Calculated properties

PBEsol+D3(BJ) gives a tellurium dopant on a phosphorus site (site 2 of 5) in SbP5 (#8) (1/30 substitution) a calculated energy of the lowest unoccupied state relative to the highest occupied state of 0.000 eV.
r²SCAN gives a neutral Rh-on-Ir antisite (site 2 of 3) in Ir5RhAl6 (Cmmm) (36-atom cell) an average outward relaxation of the first-neighbor shell around the defect of -0.008 Å and a greatest distance moved by any host atom of 0.010 Å.
PET-OMat-S (machine-learned potential) gives Zr2Co2Al (#127) a stiffness matrix element C44 of 54.39 GPa, a Poisson's ratio (Voigt–Reuss–Hill average) of 0.357, a polycrystalline longitudinal sound velocity of 5.382 km s⁻¹, a polycrystalline shear wave velocity of 2.540 km s⁻¹ and a Debye temperature from elastic wave velocities of 337.0 K.
LDA gives the (010) surface of Cs2TiF4Cl2 (#12) (film thickness 6.9 Å) a VBM depth below vacuum of 7.15 eV.